Task: estimate the transition-state theory on rev-vdW-DF2//r²SCAN+rVV10 result for the reaction O-Ni(iPr-amd)* + H2S → O-Ni(SH)* + HiPr-amd (co-reactant's ligand exchange; following O-H* + Ni(iPr-amd)2 → O-Ni(iPr-amd)* + HiPr-amd; the grafted Ni is bonded to one O and one OH of the surface; iPr-amd = N,N'-diisopropylacetamidinato) on SiO₂(101) surface (α-cristobalite) bearing 4.9 OH/nm² as single silanols (surface supercell of 1.63 nm²) (remark: r2SCAN+rVV10 missed its lab check on barriers; a lower path may exist; a spin crossing wasn't calculated; the products lie above the transition state; the reference surface isn't in its lowest form; the reference surface relaxed to a lower form).
Answer: log10 of the gas-surface reaction rate in s⁻¹ per free site at a reactant gas pressure of 1 Torr and 100 °C -1.2, log10 of the gas-surface reaction rate in s⁻¹ per free site at a reactant gas pressure of 1 Torr and 200 °C -0.7, log10 of the gas-surface reaction rate in s⁻¹ per free site at a reactant gas pressure of 1 Torr and 300 °C -0.3, log10 of the gas-surface reaction rate in s⁻¹ per free site at a reactant gas pressure of 1 Torr and 400 °C -0.1, lg(k/s⁻¹), adsorbed state → TS, at 100 °C 1.4 and lg(k/s⁻¹), adsorbed state → TS, at 200 °C 3.7